Task: estimate the DLPNO-CCSD(T)/CBS//B3LYP-D4 plus ωB97M-V/SMD solvation with no outer waters and a literature proton hydration energy result for the dissociation of aqueous [Pd(OH)4(H2O)2] into H⁺ and [Pd(OH)5(H2O)]⁻ (remark: the same calculation in ωB97M-V/SMD missed its lab check; the method's mean absolute error on like measurements is 4.4 log units).
Answer: pK_a at 25 °C 7.6

Task: estimate the DLPNO-CCSD(T)/CBS//B3LYP-D4 plus ωB97M-V/SMD solvation with no outer waters and a literature proton hydration energy result for the aqueous deprotonation step [Hf(OH)5(H2O)]⁻ → [Hf(OH)6]²⁻ + H⁺ (remark: the same calculation in ωB97M-V/SMD missed its lab check; the method's mean absolute error on like measurements is 4.4 log units).
Answer: pK_a at 25 °C 14.6

Q: What does LC-ωPBE-D3(BJ)/SMD//B3LYP-D4 with no outer waters and a literature proton hydration energy give for the aqueous deprotonation step [Ta(O2)2(OH)2(H2O)]⁻ → [Ta(O2)2(OH)3]²⁻ + H⁺ (ligand, in any protonation state: peroxide) (remark: the same calculation in ωB97M-V/SMD missed its lab check; the method's mean absolute error on like measurements is 4.1 log units)?
A: The pK_a at 25 °C is 10.1.

Task: estimate the r2SCAN-D4/SMD//B3LYP-D4 with 12 explicit outer waters result for the acid dissociation [AlF2(H2O)4]⁺ ⇌ [AlF2(OH)(H2O)3] + H⁺ in water (remark: the same calculation in ωB97M-V/SMD missed its lab check; the method's mean absolute error on like measurements is 2.6 log units).
Answer: pK_a at 25 °C 4.6

Task: estimate the ωB97M-V/SMD//B3LYP-D4 with no outer waters and a literature proton hydration energy result for the aqueous equilibrium [PtCl2(OH)2(H2O)2] ⇌ [PtCl2(OH)3(H2O)]⁻ + H⁺ (remark: this method missed its lab check; the method's mean absolute error on like measurements is 4.1 log units).
Answer: pK_a at 25 °C 1.3 and standard molar Gibbs energy of reaction at 25 °C 7.6 kJ mol⁻¹

Q: What does DLPNO-CCSD(T)/CBS//B3LYP-D4 plus ωB97M-V/SMD solvation with no outer waters and a literature proton hydration energy give for the reversible dissociation of H2S(aq) to HS⁻(aq) and H⁺(aq) (ligand, in any protonation state: sulfide) (remark: the same calculation in ωB97M-V/SMD missed its lab check; the method's mean absolute error on like measurements is 3.2 log units)?
A: The pK_a at 25 °C is 15.1.

Task: estimate the PBE0-D3(BJ)/SMD//B3LYP-D4 with 12 explicit outer waters result for the aqueous ionization of [Ag(NH2OH)(H2O)2]⁺ to [Ag(NH2OH)(OH)] and H⁺ accompanied by H2O loss (ligand, in any protonation state: hydroxylamine) (remark: the same calculation in ωB97M-V/SMD missed its lab check; the method's mean absolute error on like measurements is 2.2 log units).
Answer: pK_a at 25 °C 8.0

Q: What does PBE0-D3(BJ)/SMD//B3LYP-D4 with no outer waters and a literature proton hydration energy give for the reaction [Ni(C3H4N2)(H2O)5]²⁺ ⇌ [Ni(C3H4N2)(OH)(H2O)4]⁺ + H⁺ in aqueous solution (ligand, in any protonation state: pyrazole) (remark: the same calculation in ωB97M-V/SMD missed its lab check; the method's mean absolute error on like measurements is 4.1 log units)?
A: The pK_a at 25 °C is 11.1.

Task: estimate the ωB97M-V/SMD//B3LYP-D4 with no outer waters and a literature proton hydration energy result for the acid dissociation [Al(C2O4)(H2O)4]⁺ ⇌ [Al(C2O4)(OH)(H2O)3] + H⁺ in water (ligand, in any protonation state: oxalate) (remark: this method missed its lab check; the method's mean absolute error on like measurements is 4.1 log units).
Answer: pK_a at 25 °C -1.0 and standard molar Gibbs energy of reaction at 25 °C -6.0 kJ mol⁻¹

Q: What does r2SCAN-D4/SMD//B3LYP-D4 with no outer waters and a literature proton hydration energy give for the aqueous equilibrium [LaCl(H2O)7]²⁺ + H2O ⇌ [LaCl(OH)(H2O)7]⁺ + H⁺ (remark: the same calculation in ωB97M-V/SMD missed its lab check; the method's mean absolute error on like measurements is 4.0 log units)?
A: The pK_a at 25 °C is 12.4.

Q: What does r2SCAN-D4/SMD//B3LYP-D4 with 12 explicit outer waters give for the dissociation of aqueous [InF3(H2O)3] into H⁺ and [InF3(OH)(H2O)2]⁻ (remark: the same calculation in ωB97M-V/SMD missed its lab check; the method's mean absolute error on like measurements is 2.6 log units)?
A: The pK_a at 25 °C is 8.2.

Task: estimate the r2SCAN-D4/SMD//B3LYP-D4 with 12 explicit outer waters result for the acid–base equilibrium [Y(H2O)8]³⁺ ⇌ H⁺ + [Y(OH)(H2O)7]²⁺ in aqueous medium (remark: the same calculation in ωB97M-V/SMD missed its lab check; the method's mean absolute error on like measurements is 2.6 log units).
Answer: pK_a at 25 °C 3.8